Simulation summary

We ran MACE-MPA-0+D3(BJ) (machine-learned potential) on ZnLiVO4 in Cmcm (at 5 GPa) and found that its V/N is 10.7 Å^3/atom.